Calculated properties

## CCdFKO3 (space group P-6c2), neutral vacant fluorine site, 42-atom cell
MVS results
net spin moment of the cell: 1.01 μB
largest spin moment on one atom: 0.093 μB